DFT results

According to r²SCAN+rVV10, aluminium arsenide (P6₃) has a shear modulus of 39 GPa and a Young's modulus of 98 GPa. Experiment gives AlAs (F-43m) a shear modulus of 42.4 GPa and a Young's modulus of 116 GPa. According to r2SCAN meta-GGA, La₈LuSc₇SbAsSe₁₂S₈Br₂ (P1) has a formation energy of -2.2 eV/atom. At the the study of doping limits (r²SCAN+rVV10, against HSE06's band edges) level, K₂InGaTe₄ (I4̄2m) shows a p-type doping limit above the valence-band top of -0.26 eV and a n-type doping limit below the conduction-band bottom of -0.30 eV. According to r2SCAN meta-GGA, Pt₂HgGa (P4/mmm) has a volume of 16 Å³/atom. At the r²SCAN+D4 level, TiGeTe₄ (Cmc2₁) shows a bulk modulus of 27 GPa. According to r2SCAN meta-GGA, PdPtCu (P3m1) has a formation energy of -0.1 eV/atom. At the r²SCAN+rVV10 level, Cs2AgScF6 (Fm-3m) shows a density-of-states mass of the electrons of 0.59 mₑ, a density-of-states mass of the holes of 22.04 mₑ, an electrons' least distance to the next band, among the states near their edge of 1.01 eV, an electron mass in the lightest direction of 0.61 mₑ, an electron mass in the heaviest direction of 0.61 mₑ and a distance from the electrons' edge to the other spin's of 0.00 eV. According to r2SCAN meta-GGA, the (1 1 0) surface of MoSi2-type Zr₂Pd (I4/mmm) has a surface energy of 1.8 J/m2. According to r2SCAN meta-GGA, La2Ag2Bi2Ta3Sb3O22 (P23) has a formation energy of -2.2 eV/atom. At the r²SCAN+rVV10 level, Tl₂Zr₄Te₅ (R3m) (spin-unpolarized) shows a density of 8.03 g/cm³, a cohesive energy of 4.59 eV/atom and a states at Fermi level of 0.423 per eV per atom. According to r2SCAN meta-GGA, Zr12CdTlC6Te4 (P3) has a density of 7.54 g/cm³, an energy above competing phases of 45 meV/atom, a cohesive energy of 6.15 eV/atom and a states at Fermi level of 0.20 per eV per atom. According to HSE06 hybrid DFT, CaMg₄O₅ (C2/m) has a computed band gap of 6.1 eV. According to r2SCAN meta-GGA, Ca₂₄Sn₃PoO₃₂ (Pm3̄m) has a magnetic moment of 0.0 μB/atom. At the r²SCAN+U level, aluminium orthovanadate (P1̄) shows a volume of 12 Å³/atom. According to r²SCAN+rVV10, CsAgI2 (Pcca) has a density of 4.90 g/cm³ and a cohesive energy of 2.75 eV/atom. At the r²SCAN+U level, MgNi2O3 (R3m) shows a magnetic moment of 0.0 μB/atom. According to r2SCAN meta-GGA, Ni₅GeB₂ (I4/mcm) has a formation energy of -0.2 eV/atom. At the PET-MAD level, the (0 1 0) surface of La₂NiP (Cmcm) shows an adsorption energy of whole CH4 by a learned potential, which relaxed the structures of -0.11 eV. At the r2SCAN meta-GGA level, Rb₂ZnH₄ (Pnma) shows a shear modulus of 11 GPa and a Young's modulus of 28 GPa. According to r²SCAN+U ΔSCF, scaled to measurement, lanthanum pyrosilicate (C2/m) has an estimated energy of Ce³⁺'s lowest 4f-5d absorption of 3.46 eV. According to r²SCAN+rVV10, SrEr₂Te₄ (Pnma) has a density of 6.64 g/cm³ and an energy above competing phases of -5 meV/atom. According to r2SCAN meta-GGA, TaW₆N₈ (P6₃/mmc) has a shear modulus of 225 GPa and a Young's modulus of 556 GPa. At the r2SCAN meta-GGA level, titanite-type CaSi₂O₅ (C2/c) shows a density of 3.64 g/cm³, an energy above competing phases of 61 meV/atom and a cohesive energy of 6.32 eV/atom. According to r²SCAN+rVV10, the (011̄5) surface of Ca₂MgCdAs₂Te (R3m) has a surface energy of 0.6 J/m2. According to the study of doping limits (r²SCAN, against HSE06's band edges), Sn2GeO6 (P321) has a n-type doping limit below the conduction-band bottom of -2.05 eV and a p-type doping limit above the valence-band top of 1.39 eV. According to r²SCAN+U, LiNiO2 (C2/m) has a largest atomic moment of 0.97 μB, a magnetisation of 0.00 T and a lead of parallel spins over the best other order of -6 meV per magnetic atom. At the HSE06 hybrid DFT level, Ag₂₃Hg(AsO₄)₇(SO₄) (C2) shows a volume of 15 Å³/atom. At the r²SCAN+rVV10 level, CaTe2 (Pnnm) shows a computed band gap of 1.4 eV. At the r2SCAN meta-GGA level, Zr5Si3C (P63/mcm) shows a mean surface energy of the equilibrium shape of 1.95 J/m², a share of the equilibrium shape on its main form of face of 36 %, a flatness of the equilibrium shape of 1.02, an elongation of the equilibrium shape of 1, a sphericity of the equilibrium shape of 0.96 and a formation energy of a 5 nm particle of -0.665 eV per atom. At the r²SCAN+rVV10 level, ScHf₃P₂S₄ (R3̄m) shows a shear modulus of 34 GPa and a Young's modulus of 83 GPa. At the r²SCAN+U level, PbVO₄ (Pnnm) shows a volume of 16 Å³/atom. According to HSE06 hybrid DFT, ZrMo₃O₈ (P3m1) has a computed band gap of 1.8 eV.